Computed values

According to SevenNet-l3i5 (machine-learned potential), Ti2W2Co2CuPt (Fmmm) (remark: doubtful: it relaxed to a cell whose proportions differ from the given one's by over 8%) has a modulus of rigidity (Hill average) of 67.78 GPa, an aggregate Young's modulus Y (VRH) of 185.3 GPa, a maximum zone-centre phonon frequency ω_max of the modelled cell of 261.5 1/cm, an E_mix (ref. TiWCoPt and TiWCoCu, both Pmmm) of -3.561 meV atom⁻¹, a Poisson's ratio (Voigt–Reuss–Hill average) of 0.367 and a polycrystalline longitudinal elastic wave velocity v_l of 5.060 km/s.

According to HSE, FePb2 (I4/mcm) (remark: doubtful) has a modulus of rigidity (Hill average) of 23.53 GPa, an aggregate Young's modulus Y (VRH) of 61.34 GPa, a C11 of 86.55 GPa, a C12 of 41.08 GPa, a C13 of 31.67 GPa and a C33 of 87.08 GPa.